DFT results

Calculations on Sn at the Si position in Sr3Al2Si2 (strontium aluminum silicide) (space group Immm, orthorhombic) (5.56% Sn) with r²SCAN+D3(BJ) yield a density of electronic states g(E) within roughly 0.4 eV on either side of the Fermi level of 0.284 states/eV per atom.
Calculations on Mn10B4GaGe (space group I422, tetragonal) with LDA yield a density of electronic states g(E) within roughly 0.4 eV on either side of the Fermi level of 0.955 states/eV per atom, a spin polarisation near the Fermi level of 23.50 % and a maximum spin magnetic moment on a single atom of 1.717 μ_B.
Calculations on YPd4Ga8 (space group C2/m) with GGA-PBEsol yield a density of electronic states g(E) within roughly 0.4 eV on either side of the Fermi level of 0.322 states/eV per atom.
Calculations on Pb at the Cu position in Cu2SnTe3 (copper tin telluride) (space group Imm2, orthorhombic) (1 in 10) with HSE yield a density of electronic states g(E) within roughly 0.4 eV on either side of the Fermi level of 0.184 states/eV per atom.
Calculations on a neutral H interstitial in Au7Bi (space group Fm-3m) (32-atom cell) with HSE yield a density of electronic states g(E) within roughly 0.4 eV on either side of the Fermi level of 0.257 states/eV per atom.
Calculations on Ca at the Mg position (next to 2 Ir, 5 La, 4 Mg and 1 Rh) in Mg-La-Ir-Rh compound Mg4La2IrRh (space group Amm2, orthorhombic) (1 in 12) with SCAN+rVV10 yield a density of electronic states g(E) within roughly 0.4 eV on either side of the Fermi level of 0.609 states/eV per atom.
With rev-vdW-DF2, we obtain for a neutral N vacancy (4-fold site) in SrHf2N3 (space group Immm) (30-atom cell) a density of electronic states g(E) within roughly 0.4 eV on either side of the Fermi level of 0.302 states/eV per atom.
Calculations on neutral In on the Pd site (site 3 of 5) in Zr-Pd-In compound ZrPd14In (space group P4/mmm, tetragonal) (32-atom cell) with HSE yield a density of electronic states g(E) within roughly 0.4 eV on either side of the Fermi level of 0.521 states/eV per atom.
Calculations on CaCu8As4 (space group I4/m) with GGA-PBEsol (remark: doubtful: it relaxed to a cell whose proportions differ from the given one's by over 8%) yield a density of electronic states g(E) within roughly 0.4 eV on either side of the Fermi level of 0.312 states/eV per atom.
Calculations on a neutral Cu vacancy in NbVCu2Ge4 (space group P4mm) (32-atom cell) with HISS yield a density of electronic states g(E) within roughly 0.4 eV on either side of the Fermi level of 0.203 states/eV per atom.
With r²SCAN, we obtain for RhPd2In4 (space group I4/mmm) a density of electronic states g(E) within roughly 0.4 eV on either side of the Fermi level of 0.452 states/eV per atom.
Calculations on Ca at the La position in LaPd2Sb2 (lanthanum palladium antimonide) (space group Cmme, orthorhombic) (1 in 6) with GGA-PBEsol yield a density of electronic states g(E) within roughly 0.4 eV on either side of the Fermi level of 0.411 states/eV per atom.